Computed values

Compound	Symmetry	System	Functional	Remark	Highest-frequency Γ mode without LO–TO splitting [cm⁻¹]
AlCu2Y	R-3m	-	PET-MAD-S 1.6 (machine-learned potential)	without LO-TO splitting	313
AuZn2Al	I-4m2	-	PET-OMat-S (machine-learned potential)	without LO-TO splitting	222
YLa2Ag	I-4m2	-	HISS	without LO-TO splitting	126
beta-MoB	-	+3.6% biaxial strain parallel to (100)	HSE06	without LO-TO splitting	614
Al2VHf	P4/mmm	-	GAM	without LO-TO splitting	354
Ga7Zn	Fm-3m	-	PBEsol	without LO-TO splitting	171
In2Ba2O5	Ima2	uniaxial [100] strain of +1.2%	r²SCAN	without LO-TO splitting	651
GeF4	I-43m	under 2 GPa pressure	HSE06+D3	without LO-TO splitting	762
CrSi	P213	-	PBEsol	without LO-TO splitting	487
L12 NiAu3	Pm-3m	-	EAM (force field)	without LO-TO splitting	156
Cd3LiNaO4	Cm	-	PBEsol	without LO-TO splitting	533
Sn3Pb3SeS5	Cm	-	MACE-MPA-0 (machine-learned potential)	without LO-TO splitting	223